First-principles data

r2SCAN run on NiSi3P4 (I-42m) finished: lattice thermal conductivity in its best direction at 300 K by the Boltzmann equation in r2SCAN = 48.62 W/(m K)
r2SCAN+rVV10 run on GeSiTe3 (P-3), temperature: 300 finished: lattice thermal conductivity in its best direction at 300 K by the Boltzmann equation in r2SCAN = 1.09 W/(m K), mean lattice thermal conductivity with one isotope of each element at 300 K by the Boltzmann equation in r2SCAN = 0.97 W/(m K), share of the heat-carrying phonons' scattering that is by four-phonon collisions at 300 K by the Boltzmann equation in r2SCAN = 20.4 %, free path beyond which half of the heat is carried at 300 K by the Boltzmann equation in r2SCAN = 11.6 nm, lattice thermal conductivity along a at 300 K by the Boltzmann equation in r2SCAN = 1.09 W/(m K), lattice thermal conductivity along b at 300 K by the Boltzmann equation in r2SCAN = 1.09 W/(m K)
r2SCAN+rVV10 run on BiSbTe3 (R3m) finished: lattice thermal conductivity in its best direction at 300 K by the Boltzmann equation in r2SCAN = 1.85 W/(m K)
r2SCAN+rVV10 run on BeSiS3 (C222_1), temperature: 300 finished: lattice thermal conductivity in its best direction at 300 K by the Boltzmann equation in r2SCAN = 27.98 W/(m K), mean lattice thermal conductivity with one isotope of each element at 300 K by the Boltzmann equation in r2SCAN = 24.81 W/(m K), share of the heat-carrying phonons' scattering that is by four-phonon collisions at 300 K by the Boltzmann equation in r2SCAN = 4.8 %, free path beyond which half of the heat is carried at 300 K by the Boltzmann equation in r2SCAN = 97.3 nm, lattice thermal conductivity along a at 300 K by the Boltzmann equation in r2SCAN = 27.20 W/(m K), lattice thermal conductivity along b at 300 K by the Boltzmann equation in r2SCAN = 17.29 W/(m K)
r2SCAN run on SnCs5P3 (C2/m) finished: lattice thermal conductivity in its best direction at 300 K by the Boltzmann equation in r2SCAN = 0.37 W/(m K)
r2SCAN run on TiAlSbO6 (P4_2nm), temperature: 300 finished: lattice thermal conductivity in its best direction at 300 K by the Boltzmann equation in r2SCAN = 15.84 W/(m K), mean lattice thermal conductivity with one isotope of each element at 300 K by the Boltzmann equation in r2SCAN = 15.44 W/(m K), share of the heat-carrying phonons' scattering that is by four-phonon collisions at 300 K by the Boltzmann equation in r2SCAN = 3.0 %, free path beyond which half of the heat is carried at 300 K by the Boltzmann equation in r2SCAN = 63.6 nm, lattice thermal conductivity along a at 300 K by the Boltzmann equation in r2SCAN = 15.07 W/(m K), lattice thermal conductivity along b at 300 K by the Boltzmann equation in r2SCAN = 15.07 W/(m K)
r2SCAN run on LaMnBiO (P4/nmm), temperature: 300 (remark: without scattering by spins) finished: lattice thermal conductivity in its best direction at 300 K by the Boltzmann equation in r2SCAN = 5.29 W/(m K), mean lattice thermal conductivity with one isotope of each element at 300 K by the Boltzmann equation in r2SCAN = 4.48 W/(m K), lattice thermal conductivity along a at 300 K by the Boltzmann equation in r2SCAN = 5.29 W/(m K), lattice thermal conductivity along b at 300 K by the Boltzmann equation in r2SCAN = 5.29 W/(m K), lattice thermal conductivity along c at 300 K by the Boltzmann equation in r2SCAN = 2.84 W/(m K)
r2SCAN run on Sn2GeO6 (P42/mnm), temperature: 300 finished: lattice thermal conductivity in its best direction at 300 K by the Boltzmann equation in r2SCAN = 32.08 W/(m K), mean lattice thermal conductivity with one isotope of each element at 300 K by the Boltzmann equation in r2SCAN = 29.87 W/(m K), share of the heat-carrying phonons' scattering that is by four-phonon collisions at 300 K by the Boltzmann equation in r2SCAN = 3.0 %, free path beyond which half of the heat is carried at 300 K by the Boltzmann equation in r2SCAN = 79.8 nm, lattice thermal conductivity along a at 300 K by the Boltzmann equation in r2SCAN = 26.87 W/(m K), lattice thermal conductivity along b at 300 K by the Boltzmann equation in r2SCAN = 26.87 W/(m K)
r2SCAN+rVV10 run on Mo2SiSe2S4 (P3m1) finished: lattice thermal conductivity in its best direction at 300 K by the Boltzmann equation in r2SCAN = 57.07 W/(m K)
r2SCAN+rVV10 run on MoP2S2 (P3m1), temperature: 300 finished: lattice thermal conductivity in its best direction at 300 K by the Boltzmann equation in r2SCAN = 86.26 W/(m K), mean lattice thermal conductivity with one isotope of each element at 300 K by the Boltzmann equation in r2SCAN = 62.35 W/(m K), share of the heat-carrying phonons' scattering that is by four-phonon collisions at 300 K by the Boltzmann equation in r2SCAN = 9.6 %, free path beyond which half of the heat is carried at 300 K by the Boltzmann equation in r2SCAN = 105.4 nm, lattice thermal conductivity along a at 300 K by the Boltzmann equation in r2SCAN = 86.26 W/(m K), lattice thermal conductivity along b at 300 K by the Boltzmann equation in r2SCAN = 86.26 W/(m K)
r2SCAN run on NaMnAs (P4/nmm), temperature: 300 (remark: without scattering by spins) finished: lattice thermal conductivity in its best direction at 300 K by the Boltzmann equation in r2SCAN = 5.50 W/(m K), mean lattice thermal conductivity with one isotope of each element at 300 K by the Boltzmann equation in r2SCAN = 4.47 W/(m K), lattice thermal conductivity along a at 300 K by the Boltzmann equation in r2SCAN = 5.50 W/(m K), lattice thermal conductivity along b at 300 K by the Boltzmann equation in r2SCAN = 5.50 W/(m K), lattice thermal conductivity along c at 300 K by the Boltzmann equation in r2SCAN = 2.41 W/(m K)
r2SCAN run on KMg3GeAs (P4/nmm), temperature: 300 finished: lattice thermal conductivity in its best direction at 300 K by the Boltzmann equation in r2SCAN = 6.09 W/(m K), mean lattice thermal conductivity with one isotope of each element at 300 K by the Boltzmann equation in r2SCAN = 4.71 W/(m K), share of the heat-carrying phonons' scattering that is by four-phonon collisions at 300 K by the Boltzmann equation in r2SCAN = 9.2 %, free path beyond which half of the heat is carried at 300 K by the Boltzmann equation in r2SCAN = 18.1 nm, lattice thermal conductivity along a at 300 K by the Boltzmann equation in r2SCAN = 6.09 W/(m K), lattice thermal conductivity along b at 300 K by the Boltzmann equation in r2SCAN = 6.09 W/(m K)